rev-vdW-DF2//r2SCAN+rVV10 gives the removal of one surface atom as CuH(g) on H-covered Cu(111) at a coverage of 6.1 H atoms/nm², starting from the clean surface (0.66 nm² cell) (remark: not checked against measurements; an upper bound) a removal energy of the most easily removed site found, with surface species providing any ligands of 3.80 eV.
PBEsol ΔSCF on r2SCAN+rVV10 geometries predicts that a Ru atom (in C5H5Ru; bonded to 5 C, and to 4 W of the surface) of the adsorbed product of the step RuCp2 → Ru(C5H5)* + C5H5* on bare W(110) (coverage 0.88 per nm²) (remark: its lab check passed, but had no case like this; its calibration, in a metal, may not carry over; the product may have lower forms; less sure for a transition metal in a compound) has a Ru 3d5/2 core-electron binding energy (CEBE) from E$_{F}$ on a scale anchored to one measured line of 279.58 eV.